{"formula": "Li2SnS3", "sg": "C2/m", "xc": "r²SCAN", "magnetic moment per atom [μB/atom]": 0.00}
{"formula": "C15 HfW2", "sg": "Fd-3m", "xc": "r²SCAN+rVV10", "formation energy from the elements [eV atom⁻¹]": -0.16}
{"formula": "beryllium fluoride", "sg": "P42/mmc", "xc": "GGA-PBE", "magnetic moment per atom [μB/atom]": 0.00}
{"formula": "RbLaHf2O6", "sg": "R3", "case": "no spin", "xc": "r²SCAN+rVV10", "average volume per atom [Å^3/atom]": 13.9}